Zr2As2Te (P21/m) | r2SCAN+rVV10 | formation energy: -1.12 eV atom⁻¹
SrCaTi2O6 (Cmcm) | r²SCAN | formation energy: -3.44 eV atom⁻¹
CoF2 (cobalt(II) fluoride) (Pbcn, no. 60) | r2SCAN+U | formation energy: -2.35 eV atom⁻¹; vs experiment: CoF2 (P42/mnm): formation enthalpy = -159 kcal/mol, or -2.3 eV/atom (single crystal, 298 K)
CoGe3 (Cmce), no spin | r²SCAN | formation energy: 0.09 eV atom⁻¹
BeSnBi2 (P3m1, no. 156) | r2SCAN+rVV10 | formation energy: 0.04 eV atom⁻¹
AgSn2Bi3 (R-3m, no. 166) | r2SCAN+rVV10 | formation energy: 0.05 eV atom⁻¹
BiRhRuO6 (P2/c, no. 13) | r2SCAN+rVV10 | formation energy: -1.13 eV atom⁻¹
Li10Rh2H7 (Pmm2, no. 25) | r²SCAN | formation energy: -0.32 eV atom⁻¹